Calculated properties

Task: estimate the DFT (PBEsol) result for monoclinic Ca2CuRuZn6 [C2/m].
Answer: mean atomic volume 19.3 Å³/atom

Q: What does PET-OMat-S (machine-learned potential) give for orthorhombic AgS4TiY [Imma]?
A: The mean atomic volume is 22.3 Å³/atom.

Task: estimate the DFT (PBEsol) result for Ta2Ti5WMo4 [I4/mmm].
Answer: mean atomic volume 15.9 Å³/atom

Q: What does DFT (PBEsol) give for cubic AuInPdY [F-43m]?
A: The mean atomic volume is 19.6 Å³/atom.

Q: What does DFT (PBEsol) give for MgZnSe2 [Pm]?
A: The mean atomic volume is 24.3 Å³/atom.

Task: estimate the PET-OMat-S (machine-learned potential) result for Y8Ir6CuAu [I4/mmm].
Answer: mean atomic volume 20.7 Å³/atom

Q: What does r2SCAN meta-GGA give for monoclinic As2O8ScV [C2/m]?
A: The mean atomic volume is 12.2 Å³/atom.

Task: estimate the DFT (PBEsol) result for MnSnNi6 [Fm-3m].
Answer: mean atomic volume 11.7 Å³/atom

Q: What does PET-OMAD-S (machine-learned potential) give for orthorhombic AsGePZn [I2_12_12_1]?
A: The mean atomic volume is 21.0 Å³/atom.

Task: estimate the SevenNet-l3i5 (machine-learned potential) result for triclinic Cd4FeOSeTe3 [P1].
Answer: mean atomic volume 28.7 Å³/atom

Task: estimate the r2SCAN+D3(BJ) result for monoclinic HfS2SnTe2 [P2/m].
Answer: mean atomic volume 27.5 Å³/atom

Task: estimate the r2SCAN meta-GGA result for tetragonal AgBa2F2LiTe2 [P-4m2].
Answer: mean atomic volume 24.9 Å³/atom